Simulation summary

crystal  theory  volume [Å³/atom]
C15b CaMgNi₄  r²SCAN-L  14